Calculated properties

DFT (r2SCAN) run on LiTaB3 [P6/mmm, no. 191] finished: density ρ = 6.98 g/cm^3, cohesive energy of the solid = 6.18 eV/atom, DOS at the Fermi level = 0.208 per eV per atom
DFT (r2SCAN) run on CsZr21Bi14N14 [R-3, no. 148] finished: volume per atom = 23 Å³/atom
r²SCAN, against HSE06's band edges run on orthorhombic Cu2ZnGeS4, H at an interstitial site finished: donor energy level below the bottom of the conduction band = 0.67 eV, defect acceptor level above the valence band edge = 1.10 eV, depth ΔE of the deepest defect level from the closer of E_c and E_v = 0.67 eV, formation energy of interstitial H⁺ with the Fermi level at the valence band maximum = 1.04 eV
HSEsol run on K40Cu7AsO16Se8 [P1, no. 1] finished: calculated E_gap = 1.3 eV
DFT (r2SCAN) run on Mn2MoN3 [P63/mmc, no. 194] finished: E_f = -0.6 eV/atom
hybrid DFT (HSE06) run on K4CuAgBi2 [C2/m, no. 12] finished: calculated min. direct gap = 1.64 eV, calculated band gap in the presence of spin-orbit coupling = 1.14 eV
the study of a defect (r²SCAN, against HSE06's band edges, with one trapped carrier's self-interaction removed) run on BaPbSe2 [P21/c, no. 14], K substituting for Ba finished: defect formation energy for a midgap Fermi level, minimized over the allowed atomic chemical potentials = -0.18 eV
DFT (r2SCAN) run on TaMo3Au2 [P21/m, no. 11] finished: density ρ = 14.41 g/cm^3, E_hull (compound itself excluded from the hull) = 77 meV atom⁻¹, cohesive energy of the solid = 5.27 eV/atom, DOS at the Fermi level = 0.54 per eV per atom
hybrid DFT (HSE06) run on CaAu(BF4)F6 [R-3, no. 148] finished: calculated E_gap = 4.3 eV
DD-RSH-CAM with spin-orbit coupling run on Sr3As4 [Fdd2, no. 43] finished: offset of the lowest direct gap above the band gap calculated with DD-RSH-CAM = 0.25 eV
DFT (r2SCAN) run on LuInZr2N2 [P63/mmc] finished: shear elastic modulus = 104 GPa, E-modulus = 255 GPa
r²SCAN+rVV10 run on CdZnS2 [I-42d] finished: calculated E_gap = 2.0 eV
DFT (r2SCAN) run on CeCo2Si2 [I4/mmm, no. 139] finished: bulk modulus = 129 GPa
r²SCAN+rVV10 run on BiAlGeO6 [P312] finished: E_f = -1.9 eV/atom
DFT (r2SCAN) run on YWN3 [R3c, no. 161] finished: density ρ = 8.55 g/cm^3, E_hull (compound itself excluded from the hull) = 46 meV atom⁻¹, cohesive energy of the solid = 6.46 eV/atom
DFT (r2SCAN) run on TiVB3 [Cmcm, no. 63], (151) slab finished: WF = 4.2 eV
hybrid DFT (HSE06) run on MgGeV2O8 [C2/m] finished: volume per atom = 12 Å³/atom
DFT (r2SCAN) run on Cr11Fe2Al [P4/mmm] finished: density ρ = 6.59 g/cm^3, E_hull (compound itself excluded from the hull) = 94 meV atom⁻¹, cohesive energy of the solid = 3.62 eV/atom, DOS at the Fermi level = 0.39 per eV per atom
DFT (r2SCAN) run on LuSc2N [P63/mmc], (10-10) surface finished: WF = 3.1 eV
DFT (r2SCAN) run on Na3AlO3 [P-1, no. 2] finished: E_f = -2.2 eV/atom
hybrid DFT (HSE06) run on Th5N4H8 [R-3m, no. 166] finished: calculated E_gap = 0.5 eV
the study of a defect in HSE06 (with r²SCAN+rVV10's lattice and size correction) run on Na3O(N3) [P4/mbm, no. 127], H at an interstitial site finished: interstitial H donor level below the CBM (HSE06) = 0.74 eV, E_A − E_VBM of the defect (HSE06) = 2.74 eV, HSE06 energy separation between the deepest defect level and the nearest band edge = 0.74 eV, HSE06 formation energy of H_i⁺ at the VBM (H2 gas reference) = -1.73 eV
DFT (r2SCAN) run on Ti6In2Al2N3 [R-3m] finished: density ρ = 5.47 g/cm^3, cohesive energy of the solid = 5.33 eV/atom, DOS at the Fermi level = 0.381 per eV per atom
hybrid DFT (HSE06) run on perovskite LaLuO3 finished: calculated min. direct gap = 6.37 eV; vs expt.: optical gap = 5.6 eV (perovskite)